r2SCAN meta-GGA gives TiPdNiSn(1 1 0) [F-43m] (6.6 Å film) a surface energy of 1.42 J/m^2.
HSE06 hybrid DFT predicts that the (11-20) surface of Nb2Ru [P-3m1] (4.5 Å film) (remark: doubtful: it includes the strain energy of another functional's geometry) has a surface energy of 2.53 J/m^2.
DFT (PBEsol) gives the (11-20) surface of Co2Pd2Ni [R3m] (3.9 Å film) a surface energy of 2.22 J/m^2.
r²SCAN+SOC predicts that Ba4BiI5(1 0 0) [Immm] (7.7 Å film) (remark: doubtful: it includes the strain energy of another functional's geometry) has a surface energy of 0.39 J/m^2.
HSE06 hybrid DFT predicts that NaCl-type barium polonide(1 1 0) (12.5 Å film) has a surface energy of 0.50 J/m^2.
HSE06 hybrid DFT gives GeSi6C(11-20) [R3m] (7.4 Å film) (remark: doubtful: it includes the strain energy of another functional's geometry) a surface energy of 1.35 J/m^2.
PET-OMat-S (machine-learned potential) gives Y3AuZn2(11-20) [P-3m1] (7.5 Å film) a surface energy of 0.91 J/m^2.
vdW-DF-cx predicts that the (100) surface of CuSbSe [Pmn21] (5.7 Å film) (remark: doubtful: it includes the strain energy of another functional's geometry) has a surface energy of 0.68 J/m^2.
HSE06 hybrid DFT gives Zr6C5(1 1 0) [C2/m] (9.5 Å film) (remark: doubtful: it includes the strain energy of another functional's geometry) a surface energy of 2.58 J/m^2.
r2SCAN meta-GGA gives Ag2Zn2Sn(1 0 0) [P4/mbm] (7.8 Å film) a surface energy of 0.61 J/m^2.
MS1 predicts that the (001) surface of LaAl3O6 [C2/c] (5.4 Å film) (remark: doubtful: it includes the strain energy of another functional's geometry) has a surface energy of 1.13 J/m^2.
BLYP gives ZrHgS2(11-20) [R-3m] (5.4 Å film) (remark: doubtful: it includes the strain energy of another functional's geometry) a surface energy of 0.59 J/m^2.
EAM (force field) gives the (111) surface of WAl [Fd-3m] (10.8 Å film) a surface energy of 1.49 J/m^2.
HSE06 hybrid DFT predicts that Sc4PtNi3(11-20) [R-3m] (4.5 Å film) (remark: doubtful: it includes the strain energy of another functional's geometry) has a surface energy of 1.29 J/m^2.
r2SCAN meta-GGA gives ZrPtSi2(0 0 1) [Cmcm] (9.8 Å film) a surface energy of 1.62 J/m^2.
SevenNet-l3i5 (machine-learned potential) gives the (100) surface of Ru3Co3Ni2Al4 [P2/m] (6.1 Å film) a surface energy of 2.34 J/m^2.
HSE12s gives BaH4O2Br2(0 0 1) [C2/c] (3.8 Å film) (remark: doubtful: it includes the strain energy of another functional's geometry) a surface energy of 0.17 J/m^2.
mBEEF predicts that Ge5Si4C(11-20) [R3m] (3.8 Å film) (remark: doubtful: it includes the strain energy of another functional's geometry) has a surface energy of 0.75 J/m^2.
DFT (PBEsol) predicts that RuCo3Cu(11-20) [R3m] (6.3 Å film) has a surface energy of 2.61 J/m^2.
DFT (PBEsol) predicts that the (11-20) surface of Y4InSnC2 [P-6m2] (3.6 Å film) has a surface energy of 1.03 J/m^2.
HSE06 hybrid DFT predicts that CaPtCuGa2(1 0 0) [P4/nmm] (4.3 Å film) (remark: doubtful: it includes the strain energy of another functional's geometry) has a surface energy of 1.05 J/m^2.
r2SCAN meta-GGA gives ordered In0.5Ga1.5NSb(11-20) [R3m] (9.5 Å film) a surface energy of -0.08 J/m^2.
DFT (PBEsol) predicts that Ti2Ru(0 0 1) [Cmcm] (11.0 Å film) has a surface energy of 2.43 J/m^2.
PET-MAD-S 1.6 (machine-learned potential) predicts that Hf3Ti3GeSi2(10-10) [P-62m] (18.1 Å film) has a surface energy of 2.40 J/m^2.
r²SCAN+D3(BJ) predicts that the (110) surface of RuIrCuAl [P4mm] (8.1 Å film) has a surface energy of 2.65 J/m^2.
r2SCAN meta-GGA gives Ir4Al(1 1 0) [I4/m] (8.5 Å film) a surface energy of 3.05 J/m^2.
DFT (PBEsol) predicts that ordered Sc0.25In0.25Al0.5N(0 1 0) [C2/m] (6.1 Å film) has a surface energy of 2.19 J/m^2.
PET-MAD-S 1.6 (machine-learned potential) predicts that B19 TiPt(1 1 0) (7.1 Å film) has a surface energy of 1.79 J/m^2.
r²SCAN+rVV10 predicts that the (110) surface of Hf3TaNi2 [Fmm2] (6.6 Å film) (remark: doubtful: it includes the strain energy of another functional's geometry) has a surface energy of 2.59 J/m^2.
r2SCAN meta-GGA gives the (101) surface of Rb2TeCl2Br4 [I4/m] (12.2 Å film) (remark: doubtful: the cells may differ in a second way, such as a distortion that only some of them made, so their differences needn't come from the stated change) a surface energy of 0.06 J/m^2.
r²SCAN+rVV10 predicts that the (100) surface of NbNi2Al5 [I4/mmm] (7.9 Å film) (remark: doubtful: it includes the strain energy of another functional's geometry) has a surface energy of 2.06 J/m^2.
DFT (PBEsol) predicts that AlGeO3(11-20) [P-31m] (4.8 Å film) has a surface energy of 1.50 J/m^2.